{"compound": "KAcPo2", "space_group": "P-3m1", "method": "DD-RSH-CAM with spin-orbit coupling", "calculated electronic band gap [eV]": 1.76}